Crystal & Symmetry & System & Functional & Remark & Result \\
\hline
GaW$_4$S$_8$ & F$\bar{4}$3m & - & PW91 & doubtful & density of states within about 0.4 eV of the Fermi energy 0.374 states/eV per atom \\
Hf3Zr2S10 & C2/m & sheet, 2 layers & vdW-DF-C09 & - & VBM depth below vacuum 6.29 eV \\